Calculated properties

formula & symmetry & case & theory & remark & result \\
\hline
Sr$_{3}$CoRuO$_{6}$ & C2/c & calculated at 600 K & r2SCAN+U & - & frequency at 50% cumulative lattice thermal conductivity for 100 nm grains 64 cm-1; frequency at 90% cumulative lattice thermal conductivity for 100 nm grains 200 cm-1 \\
GaAlP2 & R3m & electrons & HSE06 + SOC & - & absolute Seebeck coefficient S(T = 300 K) at doping level N = 1e+18 cm⁻³ -499 μV K⁻¹; absolute Seebeck coefficient S(T = 300 K) at doping level N = 1e+19 cm⁻³ -302 μV K⁻¹; absolute Seebeck coefficient S(T = 300 K) at doping level N = 1e+20 cm⁻³ -121 μV K⁻¹; absolute Seebeck coefficient S(T = 300 K) at doping level N = 1e+21 cm⁻³ -38 μV K⁻¹ \\
Sr$_{2}$NdSbO$_{6}$ & P2$_{1}$/c & - & r²SCAN & 4f levels left out & theoretical VBM–CBM gap 4.51 eV \\
Li2NbO3 & C2/m & electrons & HSE06 + SOC & - & absolute Seebeck coefficient S(T = 900 K) at doping level N = 1e+18 cm⁻³ -761 μV K⁻¹; absolute Seebeck coefficient S(T = 900 K) at doping level N = 1e+19 cm⁻³ -564 μV K⁻¹; absolute Seebeck coefficient S(T = 900 K) at doping level N = 1e+20 cm⁻³ -366 μV K⁻¹; absolute Seebeck coefficient S(T = 900 K) at doping level N = 1e+21 cm⁻³ -171 μV K⁻¹ \\
BiV3O9 & C2221 & - & r²SCAN & - & dω/dP of the highest-frequency phonon 3.5 cm-1/GPa; mode Grüneisen parameter γ of the highest optical phonon 0.13; bulk modulus 38 GPa \\
Mn3V2O8 & Cmce & - & r2SCAN+U & without LO-TO splitting & ω$_{max}$(Γ) 860 cm-1 \\
Cd2Sn2SbP3 & C2 & - & r2SCAN+rVV10 & - & vibrational Helmholtz energy A$_{vib}$ at 50 K 32 meV per atom; vibrational Helmholtz energy A$_{vib}$ at 100 K 26 meV per atom; vibrational Helmholtz energy A$_{vib}$ at 200 K 5 meV per atom; vibrational Helmholtz energy A$_{vib}$ at 298 K -28 meV per atom; vibrational Helmholtz energy A$_{vib}$ at 600 K -169 meV per atom; vibrational Helmholtz energy A$_{vib}$ at 1000 K -415 meV per atom \\
w-BN & P63mc & - & r²SCAN & signs depend on the cell's orientation & second-order NLO tensor element d$_{33}$ 2.59 pm/V; second-order NLO tensor element d$_{31}$ -1.26 pm/V \\
CaAs & P$\bar{6}$2m & conduction-band electrons & HSE06 + SOC & - & absolute Seebeck coefficient S(T = 900 K) at doping level N = 1e+18 cm⁻³ -211 μV K⁻¹; absolute Seebeck coefficient S(T = 900 K) at doping level N = 1e+19 cm⁻³ -274 μV K⁻¹; absolute Seebeck coefficient S(T = 900 K) at doping level N = 1e+20 cm⁻³ -232 μV K⁻¹; absolute Seebeck coefficient S(T = 900 K) at doping level N = 1e+21 cm⁻³ -94 μV K⁻¹ \\
BaSr$_{2}$AlO$_{4}$F & I4/mcm & - & HSE & - & high-frequency dielectric constant 3.19; optical index n 1.78; optical anisotropy Δn 0.019; sub-bandgap reflectance 0.079; α$_{e}$ 13.4 Å³ per formula unit \\
Sr$_{3}$Ir$_{4}$Sn$_{4}$ & I$\bar{4}$3m & - & r²SCAN & - & averaged Sr self-IFC 61 N/m; averaged Ir self-IFC 184 N/m; averaged Sn self-IFC 166 N/m \\
K$_{4}$Re$_{2}$OCl$_{10}$ & I4/mmm & - & r2SCAN+rVV10 and HSE06 & - & high-frequency dielectric constant 3.18; ionic dielectric constant 3.56; optical index n 1.78; optical anisotropy Δn 0.182; sub-bandgap reflectance 0.079; α$_{e}$ 42.8 Å³ per formula unit \\
La$_{3}$NbO$_{7}$ & Pnma & calculated at 300 K & r²SCAN & - & κ$_{L}$ along a 2.3 W/(m K); b-axis lattice thermal conductivity 1.7 W/(m K); κ$_{ph}$ ∥ c 1.4 W/(m K) \\
TiSnGeO$_{6}$ & P$\bar{3}$1c & conduction-band electrons & HSE06 + SOC & - & absolute Seebeck coefficient S(T = 900 K) at doping level N = 1e+18 cm⁻³ -687 μV K⁻¹; absolute Seebeck coefficient S(T = 900 K) at doping level N = 1e+19 cm⁻³ -489 μV K⁻¹; absolute Seebeck coefficient S(T = 900 K) at doping level N = 1e+20 cm⁻³ -294 μV K⁻¹; absolute Seebeck coefficient S(T = 900 K) at doping level N = 1e+21 cm⁻³ -123 μV K⁻¹ \\
InAlWO6 & P-31c & at 600 K & r²SCAN & - & κ$_{L}$ along a 4.3 W/(m K); b-axis lattice thermal conductivity 4.3 W/(m K); κ$_{ph}$ ∥ c 3.8 W/(m K) \\
Zr(C$_{2}$O$_{4}$)(OH)$_{2}$ & C2/c & - & r²SCAN & - & maximum polar LO phonon wavenumber 3598 cm-1 \\
SiAs$_{4}$Se$_{8}$ & F$\bar{4}$3m & - & r2SCAN+rVV10 & - & averaged Si self-IFC 202 N/m; averaged As self-IFC 99 N/m; averaged Se self-IFC 100 N/m \\
Ca2GeS3 & Immm & - & r2SCAN + SOC & - & S (undoped, τ ∝ 1/DOS, 900 K) -771 μV K⁻¹ \\
SrMnGe$_{2}$O$_{6}$ & C2/c & - & r2SCAN+U and HSE06 & - & high-frequency dielectric constant 3.28; ionic dielectric constant 6.54; optical index n 1.81; optical anisotropy Δn 0.040; sub-bandgap reflectance 0.083; α$_{e}$ 13.5 Å³ per formula unit \\
NaBa$_{3}$PaO$_{6}$ & R$\bar{3}$c & - & r²SCAN & - & square root of the c-axis mean-square displacement (MSD) of Na at 298 K 0.093 angstrom; u$_{rms}$ of Na perpendicular to c at 298 K 0.148 angstrom; square root of the c-axis mean-square displacement (MSD) of Ba at 298 K 0.089 angstrom; u$_{rms}$ of Ba perpendicular to c at 298 K 0.091 angstrom; square root of the c-axis mean-square displacement (MSD) of Pa at 298 K 0.068 angstrom; u$_{rms}$ of Pa perpendicular to c at 298 K 0.070 angstrom \\
alpha-calcium diphosphate & - & calculated at 300 K & r²SCAN & - & κ$_{ph}$ 1.4 W/(m K); lattice contribution to thermal conductivity in the isotopically pure limit 1.4 W/(m K); lattice thermal conductivity of a polycrystal with 100 nm grains 1.3 W/(m K); thermal diffusivity due to phonons 0.63 mm²/s; isochoric volumetric heat capacity 2.13 MJ/(m³ K); heat-capacity-weighted relative anharmonic linewidth (% of phonon frequency) 4.3 \\
LaAgGa$_{2}$Al$_{4}$ & P4/mmm & - & r²SCAN & - & resistivity ρ at 300 K 29.0 uOhm cm \\
Ca$_{4}$Nb$_{2}$O$_{9}$ & P2$_{1}$/c & - & r²SCAN & - & convex hull distance ΔE$_{hull}$ 0.0 meV per atom; E$_{coh}$ 6.36 eV atom⁻¹; density ρ 4.25 g/cm^3 \\
Zn$_{2}$Ge$_{3}$O$_{8}$ & P4$_{3}$32 & - & r²SCAN & - & high-frequency dielectric constant 3.69; ionic dielectric constant 5.89; optical index n 1.92; optical anisotropy Δn 0.000; sub-bandgap reflectance 0.099; α$_{e}$ 15.6 Å³ per formula unit \\